Computed values

With r²SCAN, we obtain for Al₄AgPt₃Ca₂ [P4̄m2, no. 115] a B_0 of 103 GPa.
Calculations on UPb₂Rb₃Se₆ [C2/m, no. 12] with r²SCAN+rVV10 yield an average Bader charge of Rb of 0.79 e, an average Bader charge of Pb of 0.97 e, an average Bader charge of U of 2.02 e and an average Bader charge of Se of -1.05 e.